DFT results

revPBE+D3(BJ) predicts that GeSi₃C₃Sn (P3m1, No. 156) (-0.5% uniaxial strain along [1-100]) has a density of electronic states g(E) within roughly 0.2 eV on either side of the Fermi level of 0.173 states/eV per atom. DFT (LDA) predicts that ThNi2 (P6/mmm) (on the lattice of ThCu2) has a lowest Γ-point phonon frequency excluding acoustic modes (imaginary reported as negative) of 83.80 cm⁻¹. PET-OMat-S (machine-learned potential) predicts that AuGaSTe (Pm) has a lowest Γ-point phonon frequency excluding acoustic modes (imaginary reported as negative) of 25.28 cm⁻¹. hybrid DFT (HSE06) gives rock salt neodymium monosulfide a magnetic moment per atom of 1.55 μB per atom. MACE-MPA-0 (machine-learned potential) gives ordered Mg₀.₅Zn₀.₅Se (P3m1, No. 156) (remark: without LO-TO splitting) a highest-frequency Γ mode without LO–TO splitting of 272 cm⁻¹. PET-OMAD-S (machine-learned potential) gives ordered W₀.₅Mo₀.₅N (P3̄m1, No. 164) a G_Hill of 207.7 GPa, a polycrystalline Young's modulus (Hill) of 522.2 GPa, an elastic modulus C11 of 546.9 GPa, an elastic modulus C12 of 250.6 GPa, an elastic modulus C13 of 241.7 GPa and an elastic modulus C33 of 682.8 GPa. GFN1-xTB (tight binding) gives karrooite (magnesium dititanate) (Cmcm, No. 63) (-1% biaxial strain in the (100) plane) (remark: doubtful) a CBM effective mass of 2.28 mₑ. B3LYP gives ScAlN2O8 (C2) a calculated direct gap E_g,dir of 6.147 eV. DFT-PBE predicts that Sn₂Ag₃Pd₃ (Pmm2, No. 25) (+1% biaxial strain in the (001) plane) has a mean atomic volume of 17.8 Å3/atom. DFT-PBE gives La₂S₂Te (I4/mmm, No. 139) (at 6 GPa) a reciprocal of the direction-averaged inverse hole effective mass of 0.318 mₑ. revPBE+D3(BJ) predicts that Ba₃B₂As₄ (P2₁2₁2₁, No. 19) (at 8 GPa) has a calculated energy gap of 0.20 eV. PBE+D2 gives a sheet of GeSb2SeTe3 (+1% biaxial strain in its plane) (remark: doubtful) a VBM depth below vacuum of 4.64 eV. DFT-PBE predicts that VTi₂WO₈ (C2/m, No. 12) (-0.5% biaxial strain in the (010) plane) has a magnetic moment per atom of 0.23 μB per atom. DFT-PBEsol predicts that ordered Hf₀.₇₅Zr₀.₂₅O₂ (I4̄2m, No. 121) has a lowest Γ-point phonon frequency excluding acoustic modes (imaginary reported as negative) of 69.58 cm⁻¹, an average high-frequency dielectric constant of 5.250, a polarization-averaged long-wavelength refractive index of 2.291 and a birefringence Δn (n_e − n_o) of -0.110. MACE-MPA-0 (machine-learned potential) gives BiSnNi₃ (P6̄m2, No. 187) a G_Hill of 42.58 GPa, a polycrystalline Young's modulus (Hill) of 112.7 GPa, an elastic modulus C11 of 168.2 GPa, an elastic modulus C12 of 98.54 GPa, an elastic modulus C13 of 54.13 GPa and an elastic modulus C33 of 207.5 GPa. PBE+D3(BJ) gives TaPt3Se8 (P2/m) (+1.2% biaxial strain in the (100) plane) a strain energy of 2.320 meV per atom and a mean in-plane stress (negative in compression) of 1.492 GPa.